Q: What does DFT-LDA give for S6Sn2Zr in P-3m1?
A: The hole mass (harmonic mean over directions) is 0.835 m_e.

Task: estimate the GGA-PBEsol result for F6Rb2Th in P-62m.
Answer: formation energy -3.60 eV per atom

Q: What does PBE0@PBE give for an ultrathin sheet of PtS3SeSn (uniaxial strain ε_xx = +6%, x ∥ shortest lattice vector)?
A: The calculated band gap is 2.70 eV.

Task: estimate the GGA-PBE result for Al2Co5Pt in R-3m.
Answer: volume 12.2 Å³ per atom